| compound | space group | case | functional | remark | result |
|---|---|---|---|---|---|
| amorphous Al2O3 with 7.2 OH per nm² | - | F atom (bonded to Al of the surface) of reacted SF4 (split into F2OS (with O from the slab, with no bond to the surface), HF (with H from the slab, with no bond to the surface) and F (on Al)), coverage 0.90 per nm² | r2SCAN ΔSCF on r2SCAN+rVV10 geometries | not checked against measurements; one small patch, and a learned potential made the glass; the surface is metastable, as it has a lower form; other products may be lower | ΔBE(F 1s) relative to the site-averaged value for F bonded to S in gas-phase SF4 -3.92 eV; initial-state part of the F 1s shift (relative to F bonded to S in gaseous SF4, the mean over its unlike such atoms) -3.25 eV; final-state (screening) part of the F 1s shift (relative to F bonded to S in gaseous SF4, the mean over its unlike such atoms) -0.67 eV |
| clean (110) surface of molybdenum | - | F atom (bonded to Mo; one of 2 alike) of intact adsorbed MoF6, surface coverage 0.89 nm⁻² | PBEsol ΔSCF on r2SCAN+rVV10 geometries | not checked against measurements; at best metastable, as a reacted form is lower; a charge-transfer final state, so the main line may lie higher | ΔBE(F 1s) vs. F bonded to Mo in MoF6(g) (adsorbate-free surface work function Φ added) -4.28 eV |
| Si(111), with one CH3 on each top Si atom | - | F atom (in BF2; bonded to B; one of 2 alike) of reacted BF3 (split into CH3BF2 (with CH3 from the slab, with no bond to the surface) and F (on Si)), coverage 0.87 per nm² | PBEsol ΔSCF on r2SCAN+rVV10 geometries | not checked against measurements; other products may be lower | ΔBE(F 1s) vs. F bonded to B in BF3(g) -3.00 eV |
| bare W(110) | - | F atom (bonded to 2 W of the surface; one of 2 alike) of reacted XeF2 (split into Xe (on W) and 2 × F (on W)), coverage 0.88 per nm² | RPBE ΔSCF on r2SCAN+rVV10 geometries | not checked against measurements; other products may be lower | ΔBE(F 1s) vs. F bonded to Xe in XeF2(g) (adsorbate-free surface work function Φ added) -2.21 eV |
| monoclinic hafnium(IV) oxide | - | silicon–fluorine defect pair (Si_Hf–F_O), charge +1, on the O site with 3 Hf at 2.04 to 2.14 Å, atom: F with 2 Hf at 2.12 to 2.22 Å, 3 O at 2.54 to 2.75 Å and 1 Si at 2.57 Å, part of the defect | HSE06 ΔSCF on r2SCAN geometries | such values missed their lab check, which had only other elements | F 1s XPS chemical shift vs. F on the O site (q = +1) -1.12 eV |
| amorphous Si3N4 surface with 4.3 NH2 and 4.3 NH groups per nm² | - | F atom (bonded to Si of the surface; the lower in binding energy of 2 such) of reacted F2 (split into 2 × F (on Si)), surface coverage 0.86 nm⁻² | HSE06 ΔSCF on r2SCAN+rVV10 geometries | not checked against measurements; one small patch, and a learned potential made the glass; the surface is metastable, as it has a lower form; other products may be lower | F 1s BE shift (reference: F attached to F in F2 vapor) -7.20 eV |
| low quartz (silicon(IV) oxide) | - | vacancy–fluorine defect pair (V_O–F_O), charge -1, atom: F with 1 Si at 1.72 Å, part of the defect | r2SCAN ΔSCF | such values missed their lab check, which had only other elements | F 1s XPS chemical shift vs. F on the O site (q = +1) -7.15 eV; F 1s BE shift due to initial-state effects, relative to the F-on-O defect at q = +1 -6.77 eV; final-state contribution to the F 1s core-level shift relative to F on the O site in charge state +1 -0.38 eV |
| TiN(111) with a complete O monolayer at the would-be N positions and 1/3 ML of H bound to O | - | F atom (in F4S, which has no bond to the surface; bonded to S; one of 2 alike) of reacted SF6 (split into F4S (with no bond to the surface) and 2 × F (on Ti)), surface coverage 1.08 nm⁻² | RPBE ΔSCF on r2SCAN+rVV10 geometries | not checked against measurements; an idealized termination; other products may be lower; a charge-transfer final state, so the main line may lie higher | ΔBE(F 1s) vs. F bonded to S in SF6(g) (adsorbate-free surface work function Φ added) -3.95 eV |
| clean (110)-oriented RuAl surface | - | F atom (bonded to Si; one of 2 alike) of intact adsorbed SiF2, surface coverage 1.00 nm⁻² | r2SCAN ΔSCF on r2SCAN+rVV10 geometries | not checked against measurements | ΔBE(F 1s) vs. F bonded to Si in SiF2(g) (adsorbate-free surface work function Φ added) -3.54 eV; initial-state term of ΔEB(F 1s) relative to F attached to Si in SiF2 gas, after adding the work function Φ of the adsorbate-free surface -0.79 eV; F 1s final-state shift (screening part only) vs. Si-bonded F in SiF2(g), after adding the adsorbate-free surface work function -2.75 eV |
| bare Cu(111) | - | F atom (bonded to C; F-C 1.36 Å; one of 4 alike) of intact adsorbed hexafluorobutadiene, coverage 1.14 per nm² | RPBE ΔSCF on r2SCAN+rVV10 geometries | not checked against measurements | F 1s core-electron binding energy (CEBE) shift vs. isolated C4F6 (F attached to C, 1.31 Å from the adjacent heavy atom), with the work function of the surface without adsorbate added -4.11 eV |
| (2×2)-O/Ru(0001) (0.25 ML, hcp hollow) | - | F atom (bonded to Ru of the surface) of adsorbed atomic F, surface coverage 0.99 nm⁻² | PBEsol ΔSCF on r2SCAN+rVV10 geometries | not checked against measurements | ΔBE(F 1s) vs. F bonded to H in HF(g) (adsorbate-free surface work function Φ added) -6.84 eV |
| monoclinic zirconium(IV) oxide | P21/c | nitrogen–fluorine defect pair (N_O–F_O), charge 0, on the O site with 3 Zr at 2.05 to 2.16 Å and the O site with 4 Zr at 2.15 to 2.27 Å, atom: F with 3 Zr at 2.13 to 2.32 Å, 1 N at 2.55 Å and 3 O at 2.55 to 2.74 Å, part of the defect | HSE06 ΔSCF on r2SCAN geometries | such values missed their lab check, which had only other elements | F 1s XPS chemical shift vs. F on the O site (q = +1) -0.41 eV |
| bare CoSi2(111) slab whose topmost trilayer is Si–Co–Si | - | F atom (bonded to Si of the surface) of reacted hexafluorobutadiene (split into C4F5 (on Co and Si) and F (on Si)), surface coverage 0.91 nm⁻² | PBEsol ΔSCF on r2SCAN+rVV10 geometries | not checked against measurements; other products may be lower | F 1s core-electron binding energy (CEBE) shift vs. isolated C4F6 (F attached to C, 1.35 Å from the adjacent heavy atom), with the work function of the surface without adsorbate added -3.93 eV |
| 2H-moly disulfide | - | fluorine–carbon defect pair (F_S–C_S), 2H polytype, at the measured lattice, charge -1, atom: F with 3 Mo at 2.23 to 2.79 Å, 1 C at 2.51 Å and 2 S at 2.87 Å, part of the defect | PBEsol ΔSCF on r2SCAN geometries | such values missed their lab check, which had only other elements | F 1s XPS chemical shift vs. F on the S site (q = -1) -0.26 eV |
| cubic diindium trioxide | - | fluorine–fluorine defect pair (F_i–F_O), charge 0, atom: F with 3 In at 2.16 to 2.37 Å, 1 F at 2.38 Å and 4 O at 2.45 to 2.70 Å, part of the defect | PBEsol ΔSCF on r2SCAN geometries | such values missed their lab check, which had only other elements | F 1s XPS chemical shift vs. F on the O site (q = +1) -1.52 eV |
| clean Ge(100)-p(2×2) with buckled dimers | - | F atom (bonded to Ge of the surface; one of 3 alike) of reacted ClF3 (split into Cl (on Ge) and 3 × F (on Ge)), surface coverage 0.78 nm⁻² | PBEsol ΔSCF on r2SCAN+rVV10 geometries | not checked against measurements; other products may be lower | ΔBE(F 1s) relative to the site-averaged value for F bonded to Cl in gas-phase ClF3 -4.39 eV |